Calculated properties

r²SCAN gives CuZrP (space group P4/nmm, No. 129) a Zr 4d partial density of states at the Fermi level per eV per Zr atom of 0.44, a Cu 3d partial density of states at the Fermi level per eV per Cu atom of 0.032 and a P 3p partial density of states at the Fermi level per eV per P atom of 0.044.

r²SCAN predicts that Sn2Ag4Y3Si2 (space group Immm, No. 71) has an Y 4d partial density of states at the Fermi level per eV per Y atom of 0.46, an Ag 4d partial density of states at the Fermi level per eV per Ag atom of 0.045, a Sn 5s partial density of states at the Fermi level per eV per Sn atom of 0.018, a Sn 5p partial density of states at the Fermi level per eV per Sn atom of 0.26 and a Si 3p partial density of states at the Fermi level per eV per Si atom of 0.097.

r2SCAN+rVV10 gives Y4AsTe3 (space group I4/mmm) an Y 4d partial density of states at the Fermi level per eV per Y atom of 0.70, an As 4s partial density of states at the Fermi level per eV per As atom of 0.003, an As 4p partial density of states at the Fermi level per eV per As atom of 0.066, a Te 5s partial density of states at the Fermi level per eV per Te atom of 0.006 and a Te 5p partial density of states at the Fermi level per eV per Te atom of 0.063.

r²SCAN gives Rh4NiGe2 (space group R-3m, No. 166) a Ni 3d partial density of states at the Fermi level per eV per Ni atom of 1.02, a Rh 4d partial density of states at the Fermi level per eV per Rh atom of 0.48, a Ge 4s partial density of states at the Fermi level per eV per Ge atom of 0.021 and a Ge 4p partial density of states at the Fermi level per eV per Ge atom of 0.097.

r²SCAN gives AlNiFeNb (space group F-43m, No. 216) a Nb 4d partial density of states at the Fermi level per eV per Nb atom of 0.31, a Fe 3d partial density of states at the Fermi level per eV per Fe atom of 0.16, a Ni 3d partial density of states at the Fermi level per eV per Ni atom of 0.13 and an Al 3p partial density of states at the Fermi level per eV per Al atom of 0.084.

r²SCAN gives Zn4AuSr2Si3 (space group P-4m2, No. 115) a Sr 4d partial density of states at the Fermi level per eV per Sr atom of 0.33, an Au 5d partial density of states at the Fermi level per eV per Au atom of 0.070, a Zn 3d partial density of states at the Fermi level per eV per Zn atom of 0.013 and a Si 3p partial density of states at the Fermi level per eV per Si atom of 0.35.

r²SCAN predicts that BaCa5Zn6 (space group Cmmm) has a Ba 5d partial density of states at the Fermi level per eV per Ba atom of 1.08, a Ca 3d partial density of states at the Fermi level per eV per Ca atom of 0.66 and a Zn 3d partial density of states at the Fermi level per eV per Zn atom of 0.005.

r²SCAN gives InPtPd (space group C2/m, No. 12) a Pd 4d partial density of states at the Fermi level per eV per Pd atom of 0.23, a Pt 5d partial density of states at the Fermi level per eV per Pt atom of 0.26, an In 5s partial density of states at the Fermi level per eV per In atom of 0.056 and an In 5p partial density of states at the Fermi level per eV per In atom of 0.23.